{"formula": "amorphous As7Te54S39", "xc": "r2SCAN+rVV10", "remark": "a learned potential made the glass", "density (d) [g/cm³]": 4.591, "Young modulus [GPa]": 16.6, "average coordination number": 2.26, "average bond length [Å]": 2.556, "energy of formation ΔEf [eV atom⁻¹]": 0.104}
{"formula": "melt-quenched amorphous Si0.37La0.36Hf0.27O1.82", "xc": "r2SCAN", "remark": "a learned potential made the glass", "static dielectric constant ε0": 13.9}
{"formula": "melt-quenched amorphous Te0.54Se0.39As0.07", "xc": "r2SCAN with HSE06's shift", "remark": "a learned potential made the glass", "real part of the refractive index at 1550 nm": 4.172}
{"formula": "melt-quenched amorphous Te0.66Sb0.34", "xc": "r2SCAN with HSE06's shift", "remark": "a learned potential made the glass", "real part of the refractive index at 1550 nm": 5.116}
{"formula": "melt-quenched amorphous Ge0.5S0.31P0.11Si0.08", "xc": "r2SCAN with HSE06's shift", "remark": "a learned potential made the glass; this method failed a lab check: Tauc gap, between like materials", "computed band gap energy by the Tauc method [eV]": 0.497}
{"formula": "melt-quenched amorphous Se0.66Ge0.15As0.13Sn0.06", "xc": "r2SCAN", "remark": "a learned potential made the glass", "static dielectric constant ε0": 9.77}
{"formula": "melt-quenched amorphous Si0.51K0.28P0.16Li0.05O1.58", "xc": "r2SCAN with HSE06's shift", "remark": "a learned potential made the glass", "computed band gap energy by the Tauc method [eV]": 6.51, "real part of the refractive index at 633 nm": 1.479}
{"formula": "amorphous Si53Al20P20B7 oxide", "xc": "r2SCAN", "remark": "a learned potential made the glass", "static dielectric constant ε0": 4.20}